First-principles data

Calculations on rhombohedral vanadium(III) sulfate (space group R-3, no. 148) with r2SCAN yield a mean atomic volume of 13 Å3/atom. With r2SCAN, we obtain for rhombohedral barium nitride hydride (space group R-3m, no. 166) an ion-clamped dielectric constant (r²SCAN) of 6.09. With HSE06, we obtain for Rb2PdSb2 (space group Cmcm) a theoretical VBM–CBM gap of 1.3 eV. Calculations on Sr2ZrF8 (space group I-42m) with r2SCAN yield a density of 4.06 g/cm^3, an energy above the convex hull of competing phases of 62 meV/atom and a cohesive energy of 5.62 eV/atom. Calculations on tetragonal Mg₂VF₆ (space group P4₂/mnm, no. 136) with r2SCAN+U yield a density of 3.46 g/cm^3 and an energy above the convex hull of competing phases of 4 meV/atom. With r2SCANh, we obtain for tetragonal NaAlS₂ (space group I-42d, no. 122) a net spin moment of 0.0 Bohr magnetons per atom. With r2SCAN, we obtain for NaPdSe (space group Pbam) a density of 5.42 g/cm^3, an energy above the convex hull of competing phases of 134 meV/atom, a cohesive energy of 3.23 eV/atom and a density of states at the Fermi level of 0.38 per eV per atom. Calculations on monoclinic barium metatantalate (space group C2/m, no. 12) with r2SCAN yield a shear modulus of elasticity of 46 GPa and a Young's modulus (Y) of 118 GPa. With PET-MAD, in a cluster expansion on structures that the potential relaxed and DFT didn't, we obtain for orthorhombic Y₂AlSi₂ (space group Immm, no. 71) (pair: Al Si) a fraction of antisite defects at 1000 K (ML potential cluster expansion) of 0.1 % and an energy of ordering from the cluster expansion of a machine-learned force field of 149 meV/atom. With r2SCAN, we obtain for orthorhombic Th₂VN₃ (space group Immm, no. 71) a mean atomic volume of 15 Å3/atom. With PBE, we obtain for triclinic NiMo₃Te₄ (space group P-1, no. 2) a formation energy per atom of -0.2 eV/atom. Calculations on CsCl-type YbMg (no spin) with PBE yield a mean atomic volume of 29 Å3/atom.